Calculated properties

compound  space group  method  remark  mixing enthalpy with respect to P6/mmm ZrNi₂Cu₃ and P6/mmm HfNi₂Cu₃ [meV atom⁻¹]
Cu₆HfNi₄Zr  Immm  mBEEF  doubtful: it includes the strain energy of another functional's geometry  -0.098